AuI in C2/m, free-standing 2D crystal, 2L by LDA (remark: doubtful) -> reciprocal of the direction-averaged inverse hole effective mass 0.469 mₑ
ZrTeS4 in C2/m, free-standing 2D crystal, 2L by LDA -> reciprocal of the direction-averaged inverse hole effective mass 0.216 mₑ
Cs2PdH2 in Pnnm by GGA-PBEsol -> reciprocal of the direction-averaged inverse hole effective mass 1.567 mₑ, Hill shear modulus 3.44 GPa, E_VRH 9.42 GPa, VRH Poisson's ratio 0.370, polycrystalline P-wave velocity 2.032 km/s
Ti3Pt2NiSi3 in P3m1 by MS-PBEl -> reciprocal of the direction-averaged inverse hole effective mass 2.117 mₑ
In3P2Sb in Cmc2_1 by r²SCAN -> reciprocal of the direction-averaged inverse hole effective mass 0.102 mₑ
Cu4Ge2SeS5 in P1 by HSE (remark: doubtful) -> reciprocal of the direction-averaged inverse hole effective mass 0.382 mₑ
Mg3La3Cu3As2P4 in Cm by HSE -> reciprocal of the direction-averaged inverse hole effective mass 0.331 mₑ, MgLaCuP2–MgLaCuAs2 mixing energy (P3m1 endmembers as reference) 2.464 meV/atom
Li2H6SO3 in Amm2 by HSE06+D3 -> reciprocal of the direction-averaged inverse hole effective mass 1.171 mₑ
Re2SSe3 in P-1 by MS0 (remark: doubtful) -> reciprocal of the direction-averaged inverse hole effective mass 1.161 mₑ
Pb3SnSe2Te2 in Cm by r²SCAN (remark: doubtful) -> reciprocal of the direction-averaged inverse hole effective mass 0.167 mₑ
SnZrBr6 in C2/m, sheet, 2 layers by HSE06+D3 (remark: doubtful) -> reciprocal of the direction-averaged inverse hole effective mass 0.285 mₑ
NaTaOCl4 in C2/m by MVS (remark: doubtful) -> reciprocal of the direction-averaged inverse hole effective mass 1.749 mₑ
CuAuAl2Se4 in I-4 by TASK -> reciprocal of the direction-averaged inverse hole effective mass 0.722 mₑ
Ba4HfZrO8 in Cmmm by MGGAC -> reciprocal of the direction-averaged inverse hole effective mass 1.631 mₑ
LaLuS3 in Pnma by GGA-PBEsol -> reciprocal of the direction-averaged inverse hole effective mass 0.466 mₑ
SrGeSe3 in C2/m by GGA-PBEsol -> reciprocal of the direction-averaged inverse hole effective mass 0.662 mₑ, Hill shear modulus 15.03 GPa, E_VRH 38.99 GPa, VRH Poisson's ratio 0.297, polycrystalline P-wave velocity 3.268 km/s
TiGe2O6 in C222 by LDA (remark: doubtful) -> reciprocal of the direction-averaged inverse hole effective mass 2.866 mₑ
InAl4As3Sb2 in Cm by rVV10 -> reciprocal of the direction-averaged inverse hole effective mass 0.156 mₑ
PtSnMoS6 in P312 by LDA (remark: doubtful: the gap is so narrow that the bands may be inverted) -> reciprocal of the direction-averaged inverse hole effective mass 0.724 mₑ
Mg2Cd2Te3Se in C2 by HSE -> reciprocal of the direction-averaged inverse hole effective mass 0.358 mₑ, Hill shear modulus 14.70 GPa, E_VRH 39.35 GPa, MgCdSe2–MgCdTe2 mixing energy (I-42d endmembers as reference) 7.924 meV/atom, VRH Poisson's ratio 0.339, polycrystalline P-wave velocity 3.590 km/s
Rb2CuAgHfTe4 in C222 by GGA-PBEsol -> reciprocal of the direction-averaged inverse hole effective mass 0.685 mₑ, Hill shear modulus 13.08 GPa, E_VRH 33.06 GPa, maximum zone-centre vibrational frequency of the computational cell 199.6 cm⁻¹, Rb2Cu2HfTe4–Rb2Ag2HfTe4 mixing energy (C222 endmembers as reference) -1.702 meV/atom, VRH Poisson's ratio 0.264
CaCu3SiGe3O12 in R-3 by LDA (remark: doubtful) -> reciprocal of the direction-averaged inverse hole effective mass 4.867 mₑ
Mg2Ga2S5 in P-3m1, free-standing 2D crystal, 2L by r²SCAN+rVV10 -> reciprocal of the direction-averaged inverse hole effective mass 0.602 mₑ
AgGaP2S6 in C2, sheet, 1 layer by r²SCAN+D3(BJ) -> reciprocal of the direction-averaged inverse hole effective mass 0.985 mₑ